First-principles data

We ran DD-r²SCAN on Pt on Al's site in alpha-Al2O3 (space group R-3c) (in its lowest form at each charge) (remark: the supercell may bias an open shell's anisotropy; not checked against measurements) and found that its lowest principal elastic dipole moment at charge 0 (positive sign: defect expands the lattice) is 11.9 eV, its median of the three elastic dipole tensor eigenvalues for the defect with charge 0 (positive when the crystal tends to expand) is 13.3 eV and its maximum eigenvalue of the elastic dipole tensor P_ij for q = 0 (positive = expansive) is 21.1 eV.

We ran HSE06 on a Si–Si defect pair (Si_B–Si_B) in zinc-blende boron nitride (global-minimum configuration found for each charge state) (remark: the pair may not be bound; not checked against measurements) and found that its lowest diagonal component of the elastic dipole tensor in its principal axes, for charge state +2 and a Fermi level at the valence band edge (positive if it swells the crystal) is 34.9 eV, its second-largest principal value of the elastic dipole tensor P_ij at q = +2 with the Fermi level at the valence band edge (positive sign for expansion) is 35.3 eV and its maximum principal elastic dipole, charge +2, E_F − E_VBM = 0 (positive for expansion) is 35.4 eV.